Calculations on monoclinic Ba2Ag2HfSe5 (space group C2/m) with r2SCAN+rVV10 yield a mass per unit volume of 6.70 g/cm³, a decomposition energy (negative if stable) of 31 meV atom⁻¹ and a cohesive energy of 4.56 eV per atom. With DFT (r2SCAN), we obtain for CsBa2Al2F11 (space group I4/mmm) a mass per unit volume of 4.28 g/cm³, a decomposition energy (negative if stable) of -4 meV atom⁻¹ and a cohesive energy of 5.30 eV per atom. Calculations on LaNiCl (space group R-3m) with r2SCAN+rVV10 yield a mass per unit volume of 5.21 g/cm³, a decomposition energy (negative if stable) of 44 meV atom⁻¹ and a cohesive energy of 4.86 eV per atom. Calculations on orthorhombic Sr3OTe2 (space group Pnma) with DFT (r2SCAN) yield a mass per unit volume of 4.69 g/cm³, a decomposition energy (negative if stable) of 51 meV atom⁻¹ and a cohesive energy of 4.43 eV per atom. Calculations on CsCl-type ZrRu with DFT (r2SCAN) yield a mass per unit volume of 9.22 g/cm³, a decomposition energy (negative if stable) of -218 meV atom⁻¹, a cohesive energy of 6.71 eV per atom and a total DOS at the Fermi energy of 0.23 per eV per atom. Calculations on monoclinic Ba2Bi2O5 (space group P2_1/c) with r2SCAN+rVV10 yield a mass per unit volume of 7.79 g/cm³, a decomposition energy (negative if stable) of -37 meV atom⁻¹ and a cohesive energy of 4.80 eV per atom. Calculations on AlVMoO7 (space group Pnma) with r2SCAN+U yield a mass per unit volume of 3.38 g/cm³ and a decomposition energy (negative if stable) of 0 meV atom⁻¹. With DFT (r2SCAN), we obtain for tetragonal titanium diantimonide (space group I4/mcm) a mass per unit volume of 7.44 g/cm³, a decomposition energy (negative if stable) of -39 meV atom⁻¹, a cohesive energy of 3.68 eV per atom and a total DOS at the Fermi energy of 0.18 per eV per atom. With DFT (r2SCAN), we obtain for V6GeP (space group Pm-3) a mass per unit volume of 6.68 g/cm³, a decomposition energy (negative if stable) of 13 meV atom⁻¹, a cohesive energy of 4.96 eV per atom and a total DOS at the Fermi energy of 0.95 per eV per atom. Measurements on Y2O3 (Ia-3) find a density of 5.01 g/cm³ (theoretical density) and a cohesive energy of 7.257 eV per atom (heats of formation). With DFT (r2SCAN), we obtain for Y2O3 (space group R-3c) a mass per unit volume of 5.15 g/cm³, a decomposition energy (negative if stable) of 50 meV atom⁻¹ and a cohesive energy of 7.17 eV per atom. Measurements on ZnS (F-43m) find a density of 4.09 g/cm³ (β, 300 K) and a cohesive energy of 609 kJ/mol, or 3.16 eV per atom (zinc blende). With r2SCAN+rVV10, we obtain for zinc-blende ZnS (space group F-43m) a mass per unit volume of 4.18 g/cm³ and a cohesive energy of 3.35 eV per atom. With DFT (r2SCAN), we obtain for tetragonal HfZr2N4 (space group I-42d) a mass per unit volume of 8.99 g/cm³, a decomposition energy (negative if stable) of 72 meV atom⁻¹ and a cohesive energy of 7.03 eV per atom. Calculations on triclinic Ca2TiSnGe2O10 (space group P-1) with DFT (r2SCAN) yield a mass per unit volume of 4.61 g/cm³, a decomposition energy (negative if stable) of 1 meV atom⁻¹ and a cohesive energy of 5.60 eV per atom. With DFT (r2SCAN), we obtain for rhombohedral Mn3CoGe4 (space group R3) a mass per unit volume of 7.90 g/cm³, a decomposition energy (negative if stable) of 131 meV atom⁻¹, a cohesive energy of 3.78 eV per atom and a total DOS at the Fermi energy of 0.43 per eV per atom. With DFT (r2SCAN), we obtain for orthorhombic NiCuAl (space group Cmcm) a mass per unit volume of 7.07 g/cm³, a decomposition energy (negative if stable) of 37 meV atom⁻¹, a cohesive energy of 4.46 eV per atom and a total DOS at the Fermi energy of 0.26 per eV per atom. With DFT (r2SCAN), we obtain for monoclinic SrWN3 (space group P2_1/c) a mass per unit volume of 5.92 g/cm³, a decomposition energy (negative if stable) of 112 meV atom⁻¹ and a cohesive energy of 5.58 eV per atom. With r2SCAN+U, we obtain for rhombohedral CuRu3O12 (space group R3c) a mass per unit volume of 3.12 g/cm³ and a decomposition energy (negative if stable) of 63 meV atom⁻¹. With DFT (r2SCAN), we obtain for cubic Zr2Ir6B (space group Fm-3m) a mass per unit volume of 17.01 g/cm³, a decomposition energy (negative if stable) of -131 meV atom⁻¹, a cohesive energy of 7.59 eV per atom and a total DOS at the Fermi energy of 0.36 per eV per atom. With DFT (r2SCAN), we obtain for rhombohedral Co3Zn2Ge2 (space group R-3m) a mass per unit volume of 8.51 g/cm³, a decomposition energy (negative if stable) of 76 meV atom⁻¹, a cohesive energy of 3.55 eV per atom and a total DOS at the Fermi energy of 0.58 per eV per atom. Calculations on tetragonal NbCuGe (space group P4/nmm) with DFT (r2SCAN) yield a mass per unit volume of 8.61 g/cm³, a decomposition energy (negative if stable) of -6 meV atom⁻¹, a cohesive energy of 5.08 eV per atom and a total DOS at the Fermi energy of 0.18 per eV per atom. Calculations on triclinic Ag2InBSe4 (space group P1) (spin-restricted) with r2SCAN+rVV10 yield a mass per unit volume of 5.97 g/cm³ and a cohesive energy of 3.57 eV per atom. With DFT (r2SCAN), we obtain for cubic Ni7As (space group Fm-3m) a mass per unit volume of 9.27 g/cm³, a decomposition energy (negative if stable) of 42 meV atom⁻¹, a cohesive energy of 4.48 eV per atom and a total DOS at the Fermi energy of 0.89 per eV per atom. With DFT (r2SCAN), we obtain for CaLa2Bi2 (space group P4/mbm) a mass per unit volume of 7.13 g/cm³, a decomposition energy (negative if stable) of 9 meV atom⁻¹, a cohesive energy of 3.98 eV per atom and a total DOS at the Fermi energy of 0.29 per eV per atom. Calculations on trigonal SbSe (space group P-3m1) with optB86b-vdW yield a mass per unit volume of 5.99 g/cm³, a decomposition energy (negative if stable) of 2 meV atom⁻¹ and a total DOS at the Fermi energy of 0.04 per eV per atom.